First-principles data

HSE06 run on interstitial O in amorphous In-Ga-Zn oxide (In:Ga:Zn = 1:1:2), at a site where it rests at charge 0 as a peroxide ion, with O bonded to Zn at 1.96 Å, In at 2.16 Å, and O bonded to Zn at 2.00 Å, Zn at 2.25 Å (remark: a learned potential made the glass; not checked against measurements, and a related check on crystals missed; a single hole may be bound too weakly; one site in one model) finished: effective electron–electron correlation energy U = -0.96 eV
HSE06 run on N vacancy near the Si3N4/polar-GaN interfaces, 3.4 Å into amorphous Si3N4 from interface 1 (Ga face, (0001), of GaN), site bonded to 3 Si (remark: one site in one model; this method missed its lab check) finished: defect effective U parameter centered on charge state 0 = 0.39 eV
r2SCAN run on near-interface Si_C in SiO2/4H-SiC (polar faces), 0.4 Å into 4H-SiC from interface 2 (C face, (000-1), 4H-SiC/SiO2), site bonded to 4 Si (remark: one site in one model; includes a wider rearrangement of the stack; not converged with the cell's size; the same calculation in HSE06 missed its lab check) finished: defect effective U parameter centered on charge state -1 = -1.73 eV
DD-PBE0 run on N on O's site in amorphous In-Ga-Zn oxide (In:Ga:Zn = 2:1:1), at an O site originally bonded to Ga at 1.87 Å, In at 2.10 Å, In at 2.25 Å (remark: a learned potential made the glass; not checked against measurements, and a related check on crystals missed; a single hole may be bound too weakly; one site in one model) finished: effective electron–electron correlation energy U = -0.17 eV
HSE06 run on intact O2 molecule in the interstitial space of amorphous In–Ga–Zn oxide (In/Ga/Zn = 2/3/1), adjacent to a void, where the charge 0 state is a triplet O2 molecule with no metal bound to either O (remark: a learned potential made the glass; not checked against measurements, and a related check on crystals missed; one site in one model) finished: effective electron–electron correlation energy U = -0.03 eV
HISS run on N on O's site in amorphous In2O3, at an O site originally bonded to In at 2.02 Å, In at 2.10 Å, In at 2.16 Å (remark: a learned potential made the glass; not checked against measurements, and a related check on crystals missed; a single hole may be bound too weakly; one site in one model) finished: effective electron–electron correlation energy U = 1.08 eV
DD-PBE0 run on N on O's site in amorphous Ga-Zn oxide (Ga:Zn = 5:1), at an O site originally bonded to Ga at 1.90 Å, Ga at 1.92 Å, Zn at 2.01 Å, Zn at 2.12 Å (remark: a learned potential made the glass; not checked against measurements, and a related check on crystals missed; a single hole may be bound too weakly; one site in one model) finished: effective electron–electron correlation energy U = -0.41 eV
HISS run on Ge DB (Ge_2Si back-bonded) near SiO2/relaxed Si0.25Ge0.75(001), 0.5 Å deep in Si0.25Ge0.75, measured from interface 2 (remark: one site in one model; the same calculation in HSE06 failed its lab check on Si and SiC) finished: defect effective U parameter centered on charge state 0 = 0.74 eV